{"compound": "amorphous InZnO_x (In/Zn = 1/5)", "system": "Zn atom (bonded to 4 O; 3.85 Å from the defect) at an O vacancy with one H 2.2 Å away (charge -1; as H on metal; the missing O was bonded to 4 Zn; the metals nearest to the vacant site are Zn at 1.6 Å, Zn at 1.6 Å, Zn at 1.9 Å, Zn at 2.3 Å and Zn at 3.4 Å)", "method": "HSE06 on r2SCAN geometries", "remark": "such values missed their lab check; a learned potential made the glass; it may ionize in a larger cell; metals trap two of the electrons, and in HSE06 such forms are almost never as stable as charge +1", "⁶⁷Zn quadrupolar coupling constant C_Q [MHz]": 26.0}
{"compound": "amorphous GaZnO_x (Ga/Zn = 1/5)", "system": "Zn atom (bonded to 4 O; 3.43 Å from the defect) at an O vacancy (charge 0; the missing O was bonded to 1 Ga and 2 Zn; nearest metals Zn at 1.6 Å, Zn at 1.6 Å, Ga at 1.6 Å, Zn at 3.2 Å and Zn at 3.4 Å)", "method": "LAK on r2SCAN geometries", "remark": "such values missed their lab check; a learned potential made the glass", "⁶⁷Zn quadrupolar coupling constant C_Q [MHz]": 22.2}
{"compound": "amorphous Ga-Zn oxide (Ga:Zn = 1:2)", "system": "Zn atom (bonded to 4 O; 3.26 Å from the defect) at an O vacancy holding one H (charge +1; as H on metal; the missing O was bonded to 1 Ga and 2 Zn; nearest metals Ga at 1.8 Å, Zn at 1.9 Å, Zn at 2.4 Å, Zn at 3.3 Å and Zn at 3.4 Å)", "method": "r²SCAN", "remark": "such values missed their lab check; a learned potential made the glass", "⁶⁷Zn quadrupolar coupling constant C_Q [MHz]": 15.8, "quadrupolar asymmetry": 0.54}
{"compound": "amorphous InZnO_x (In/Zn = 1/2)", "system": "Zn atom (neighbours O at 1.94, 2.02 and 2.03 Å; H at 1.64 Å; nearest metal Zn at 2.62 Å; 1.64 Å from the defect) at an O vacancy with one H 3.9 Å away (charge -1; as H on metal; the missing O was bonded to 1 In and 3 Zn; the metals nearest to the vacant site are In at 1.7 Å, Zn at 1.8 Å, In at 2.4 Å, In at 2.5 Å and Zn at 3.2 Å)", "method": "HSE06 on r2SCAN geometries", "remark": "such values missed their lab check; a learned potential made the glass; it may ionize in a larger cell; metals trap two of the electrons, and in HSE06 such forms are almost never as stable as charge +1; includes a lasting rearrangement of the glass", "⁶⁷Zn quadrupolar coupling constant C_Q [MHz]": -17.6, "quadrupolar asymmetry": 0.85}
{"compound": "amorphous GaZnO_x (Ga/Zn = 2/1)", "system": "Zn atom (bonded to 5 O; 3.04 Å from the defect) at interstitial H (charge -1; as H on metal; nearest metals Ga at 1.7 Å, Ga at 1.8 Å, Zn at 2.7 Å, Zn at 3.0 Å and Ga at 3.1 Å)", "method": "LAK on r2SCAN geometries", "remark": "such values missed their lab check; a learned potential made the glass; usually not the lowest form at this charge", "⁶⁷Zn quadrupolar coupling constant C_Q [MHz]": 40.3}
{"compound": "a-InGaZnO (In:Ga:Zn = 1:1:4)", "system": "Zn atom (bonded to 4 O; 3.88 Å from the defect) at interstitial H (charge -1; as H on metal; nearest metals Zn at 1.7 Å, In at 2.0 Å, Zn at 2.8 Å, In at 3.3 Å and Zn at 3.4 Å)", "method": "LAK on r2SCAN geometries", "remark": "such values missed their lab check; a learned potential made the glass; usually not the lowest form at this charge", "⁶⁷Zn quadrupolar coupling constant C_Q [MHz]": -28.9}